First-principles data

According to RPBE//rev-vdW-DF2, the reaction C$_2$H$_4$* + O* → CH$_2$CH* + OH* on the Ru(0001) surface has a barrier height from the separately adsorbed reactants of 1.43 eV.
According to r²SCAN+rVV10//rev-vdW-DF2, the reaction Mo((CH3)3CN)2* + O* → Mo(CH3C(CH2)(CH3)N)((CH3)3CN)* + OH* on Mo(321) (remark: the same calculation in rev-vdW-DF2 missed its lab check) has a barrier height from the separately adsorbed reactants of 1.19 eV.